DFT results

We ran DFT-LDA on a two-dimensional crystal of In3Ga5Se8 (in-plane εxx = εyy = +2%) and found that its mean distance to the nearest neighbour is 2.483 Å, its height between the outermost atoms is 5.166 Å, its shortest distance from In to its first shell of neighbours is 2.554 Å and its longest distance from In to its first shell of neighbours is 2.708 Å.

We ran PBE+D3(BJ) on W2Mo2S7Se (space group P3m1, No. 156) (under biaxial strain of -1.5% in the (0001) plane, other dimensions fixed) and found that its mean distance to the nearest neighbour is 2.404 Å, its shortest distance from S to its first shell of neighbours is 2.384 Å and its longest distance from S to its first shell of neighbours is 2.400 Å.

We ran DFT (PBE) on Pt4GeSi3 (space group Pm) (on the lattice of Ni4GeSi3) and found that its mean distance to the nearest neighbour is 2.348 Å and its mean distance from the Pt site to its 10 nearest neighbours is 2.522 Å.

We ran DFT (PBEsol) on a two-dimensional crystal of FeOCl (remark: doubtful: the cells may be in different spin or electronic states, so their differences needn't come from the stated change) and found that its mean distance to the nearest neighbour is 2.053 Å, its height between the outermost atoms is 5.139 Å, its lattice constant a is 3.227 Å, its lattice constant b is 3.753 Å and its mean distance from the Fe site to its 4 nearest neighbours is 2.023 Å.

We ran DFT (PBE) on ZrTiN2 (space group R-3m, No. 166) (lattice fixed to that of ZrMoN2) and found that its mean distance to the nearest neighbour is 2.212 Å and its mean distance from the Ti site to its 6 nearest neighbours is 2.191 Å.

We ran DFT (PBEsol) on CrZn3As2Cl2 (space group Cmm2, No. 35) (shear strain of +2.25% between the [010] and [001] directions) and found that its mean distance to the nearest neighbour is 2.427 Å, its shortest distance from Cr to its first shell of neighbours is 2.439 Å and its longest distance from Cr to its first shell of neighbours is 2.821 Å.

When hexagonal Ge2Sb2Te5 (space group P-3m1, No. 164) (shear strain of +1.8% between the [11-20] and [0001] directions) is calculated with rev-vdW-DF2, the mean distance to the nearest neighbour is 2.990 Å, the shortest distance from Sb to its first shell of neighbours is 3.005 Å and the longest distance from Sb to its first shell of neighbours is 3.197 Å.

We ran DFT (PBEsol) on Ru4PtNi3 (space group P4/mmm, No. 123) (lattice fixed to that of Fe4PtNi3) and found that its mean distance to the nearest neighbour is 2.487 Å and its mean distance from the Ru site to its 12 nearest neighbours is 2.531 Å.